With HSE06@PBE, we obtain for 2H-carborundum(10-10) (No. 186) (slab thickness 21.4 Å, H-passivated) a calculated direct gap E_g,dir of 3.840 eV. When bulk SiC (3C, F-43m) is measured, the smallest direct gap is 5.8 eV (X5v-X1c critical point transition, assigned with band calculation, reflectivity).

With HSE06@PBE, we obtain for the (001) surface of GeSiO4 (P21/c) (7.1 Å film) a calculated direct gap E_g,dir of 4.858 eV.